We ran r²SCANh on Cs8PdSn7I8O48 in P312 and found that its E_form is -1.07 eV atom⁻¹.